Calculated properties

Crystal; Symmetry; Functional; Bulk modulus [GPa]
trigonal Al₄Be₄C₅; No. 164; r²SCAN; 181
hexagonal CoLaPt₄; No. 191; GGA-PBEsol; 190